{"formula": "orthorhombic WCoN₂", "sg": "Cmcm", "xc": "r2SCAN meta-GGA", "magnetic moment [μB per atom]": 0.00}
{"formula": "orthorhombic Ti₂La₂O₇", "sg": "Cmc2₁", "xc": "r2SCAN meta-GGA", "E_form [eV per atom]": -3.63}
{"formula": "orthorhombic Sn₄FeY₂", "sg": "Amm2", "xc": "r2SCAN meta-GGA", "maximum local moment m_max [μ_B]": 2.33, "magnetic polarization J [T]": 0.00, "absolute DOS spin polarization at E_F [%]": 0.00, "magnetic energy difference ΔE = E_other − E_FM (lowest-energy other order) [meV per magnetic atom]": -42}
{"formula": "triclinic FeCoHoCl₇", "sg": "P1̄", "xc": "r2SCAN+U+rVV10", "E_form [eV per atom]": -1.72}
{"formula": "Sn2TaO6", "sg": "C2/c", "xc": "r2SCAN+rVV10", "magnetic moment [μB per atom]": 0.00}
{"formula": "orthorhombic CaSr₄Si₂", "sg": "Pmc2₁", "xc": "r2SCAN meta-GGA", "computed band-gap energy [eV]": 0.00}
{"formula": "monoclinic K₃BSe₃", "sg": "P2₁/m", "case": "(100) facet", "xc": "r2SCAN+rVV10", "E_surf [J m⁻²]": 0.28}
{"formula": "Y2Fe14Co3", "sg": "R-3m", "case": "(10-11) surface", "xc": "r2SCAN meta-GGA", "E_surf [J m⁻²]": 2.03}